Computed values

Calculations on the reaction O-GeMe3* + O3 → O-GeMe2(OOOMe)* (oxidant's insertion; following O-H* + GeMe4 → O-GeMe3* + CH4; the grafted Ge is bonded to one O of the surface) on α-cristobalite SiO2(101) with 4.9 Q3 silanols (single Si-OH) per nm² (surface cell area 1.63 nm²) with rev-vdW-DF2//r2SCAN+rVV10 (remark: not checked against measurements; one determinant describes ozone poorly) yield an activation barrier (from the adsorbed state) of 0.95 eV, a transition-state energy (relative to the separated reactants) of 0.72 eV, a reverse barrier of 2.95 eV and an overall barrier (largest rise from any state to a later one) of 0.95 eV.
With HSE06-D3(BJ)//r2SCAN+rVV10 with a CCSD(T) cluster correction, we obtain for the etch step (*Ge)SiH2Cl + HF(g) + H2O(g) → *GeH + H2O(g) + SiH2ClF(g) (HF breaking the last Si-Ge back bond, with H2O as the proton's relay) on slab of Ge(111) whose top-layer atoms are each capped with one H (1.25 nm² supercell) (remark: r2SCAN+rVV10 missed its lab check on barriers) an activation barrier (from the adsorbed state) of 1.10 eV, a transition-state energy (relative to the separated reactants) of 0.43 eV and a reverse barrier (from the adsorbed products) of 1.78 eV.
Calculations on the etch step (*N)SiF3 + HF(g) + H2O(g) → *NH + H2O(g) + SiF4(g) (HF breaking the last Si-N back bond, with H2O as the proton's relay; once the site has reacted with 2 HF) on amorphous Si3N4 with 4.3 NH2 and 4.3 NH per nm² (at the Si that starts bonded to F at 1.58, F at 1.58, F at 1.58 and N at 1.67 Å, whose 1.67 Å bond breaks, 1.16 nm² cell) with HSE06-D3(BJ)//r2SCAN+rVV10 (remark: r2SCAN+rVV10 missed its lab check on barriers; a proton is already shared or passed in the adsorbed state; its edge-sharing tetrahedra may be unusually reactive; one patch of a glass that a learned potential made; one site of one small amorphous model; the surface is metastable, as it has a lower form) yield an activation barrier (from the adsorbed state) of 1.51 eV.
Calculations on the reaction SiH2Br2(g) → SiH2Br* + Br* (dissociative adsorption; SiH2Br goes to the Si rest atom and Br to the Si adatom) at an adatom and the nearest rest atom (bare Si and bare Si) on clean Si(111)-2×2 adatom surface (surface cell area 1.54 nm²) with HSE06-D3(BJ)//r2SCAN+rVV10 (remark: r2SCAN+rVV10 missed its lab check on barriers; a lower path may exist) yield an activation barrier (from the adsorbed state) of 0.38 eV, a transition-state energy (relative to the separated reactants) of -0.32 eV, a reverse barrier of 2.28 eV and an overall barrier (largest rise from any state to a later one) of 0.38 eV.
Calculations on the etch step (*Ge)(*GeH)(*Si)SiH → the surface without it + SiH2(g) (SiH2 leaving, with its neighbour's H) on H/Si0.5Ge0.5(100)-(2×1) at a coverage of one H on each dimer atom (at the Si that starts bonded to H at 1.49, Si at 2.36, Ge at 2.40 and Ge at 2.45 Å, whose 2.40 Å bond breaks, whose 2.36 Å bond breaks, whose 2.45 Å bond breaks, 1.22 nm² cell) with HSE06-D3(BJ)//r2SCAN+rVV10 (remark: r2SCAN+rVV10 missed its lab check on barriers; for the first to leave a perfect terrace; one random arrangement of the alloy; the products lie above the transition state; the saddle covers only part of the step) yield an activation barrier of 1.35 eV.